Calculated properties

| crystal | space group | case | method | remark | result | measured |
|---|---|---|---|---|---|---|
| CoPd2Pt2Ni4 | Imm2 | - | GGA-PBEsol | - | mean atomic volume 13 Å³/atom | - |
| Bi6TeO12 | R-3 | S substituting for O (next to 1 Te), 1 in 24 | SevenNet-l3i5 (machine-learned potential) | - | energy of substitution 2.4 eV | - |
| indium orthovanadate-V | - | - | HSE | - | calculated widest gap in the density of states around EF 3.040 eV; calculated electronic gap between occupied and empty levels 3.040 eV | - |
| Zr4CoAg | P4/mmm | - | GGA-PBEsol | - | mean atomic volume 19 Å³/atom | - |
| Fe5Co2Ni | Pm | - | HSE | - | D(E) averaged from about 0.4 eV below to about 0.4 eV above EF 0.352 states/eV per atom; spin polarization P close to the Fermi level -37.29 %; highest spin magnetic moment among all atomic sites 3.110 μB | - |
| B3 zinc monoxide | - | point defect Pb_Zn, on 1 of 16 sublattice sites | HSE | - | calculated widest gap in the density of states around EF 2.298 eV; calculated electronic gap between occupied and empty levels 2.298 eV | undoped ZnO (zinc blende, F-43m): band gap = 3.27 eV |
| SrCaPt6Ga4 | P6/mmm | - | r²SCAN | - | mean atomic volume 18 Å³/atom | - |
| Sr2AgZn | P4/mmm | (110) surface, 10.9 Å thick layer | r²SCAN | - | mean nearest-neighbour (NN) spacing 3.218 angstrom; distance between the top and bottom atomic planes of the slab 8.472 angstrom; shortest nearest-neighbor distance 3.180 angstrom | - |
| Ta7PbW8 | Amm2 | middle pair | PET-OMat-S (machine-learned potential) | - | pair association energy (negative favors association) 0.023 eV | - |
| Pt3Ag2 | R-3m | (10-11) surface, 7.2 Å thick layer | GGA-PBEsol | - | calculated energy gap 0.0 eV | - |
| CaLaAuSn | F-43m | Sb substituting for Sn, 1 in 8 | GGA-PBEsol | - | calculated electronic gap between occupied and empty levels 0.000 eV | - |
| BaZnTe2O7 | Ama2 | point defect I_Te (6-fold site), on 1 of 8 sublattice sites | r²SCAN | - | lattice parameter along the a axis 5.605 angstrom; b 15.38 angstrom; cell parameter along the c axis 7.314 angstrom; average of the 6 shortest interatomic distances from the doping site 2.028 angstrom; atomic volume change ΔΩ/Ω0 0.530 % | - |
| MgYPd | - | (001) film, about 13 Å thick (on the ordered crystal's own axes), with Yb for the outermost Y | GGA-PBEsol | - | mean nearest-neighbour (NN) spacing 2.746 angstrom; vertical distance between the top and bottom atoms 11.36 angstrom; first-neighbor distance from a substitutional site to the film's host atoms 2.832 angstrom | - |
| ScFe12 | I4/mmm | Cr substituting for Fe (site 3 of 3), 1 in 24 | GGA-PBEsol | doubtful | energy of substitution 0.0 eV | - |
| germanium disulphide | P42/nmc | point defect W_Ge, on 1 of 8 sublattice sites | HSE06+D3(BJ) | - | calculated widest gap in the density of states around EF 0.380 eV; calculated electronic gap between occupied and empty levels 0.380 eV | undoped GeS2 (phase not stated): band gap = 3.4 eV |
| VRh | Cmmm | (100) surface, 11.5 Å thick layer | HSE | - | D(E) averaged from about 0.2 eV below to about 0.2 eV above EF 0.625 states/eV per atom | - |
| Y3Pt2Si3 | Cmcm | - | GGA-PBEsol | - | formation energy from the elements -1.2 eV/atom | - |
| YHBrI | - | sheet | r²SCAN | doubtful | ionization potential (IP) 6.4 eV | - |
| In3BAs2Sb2 | Cm | (010) surface, 6.3 Å thick layer | r²SCAN | - | EA 4.6 eV | - |
| Ba3Nb4O12 | Im-3m | point defect H_i^0, 38-site supercell, all Δμ = 0 relative to the elemental phases | SOGGA | doubtful: it includes the strain energy of another functional's geometry | formation energy 0.7 eV | - |
| IrIn6Se2S | P1 | - | GGA-PBEsol | - | D(E) averaged from about 0.4 eV below to about 0.4 eV above EF 0.236 states/eV per atom | - |
| Bi2I5Br | P1 | - | r²SCAN+D3(BJ) | - | average distance d_avg from I to the 2 nearest atoms 3.086 angstrom | - |
| Ge3Te4 | R-3m | point defect Pb_Ge (site 1 of 2), on 1 of 12 sublattice sites | HSE | - | D(E) averaged from about 0.4 eV below to about 0.4 eV above EF 0.458 states/eV per atom | - |
| Hf2TiSe3Te3 | P3m1 | point defect V_Te^0 (site 3 of 3), 36-atom simulation cell | MS-PBEl | - | D(E) averaged from about 0.4 eV below to about 0.4 eV above EF 0.358 states/eV per atom | - |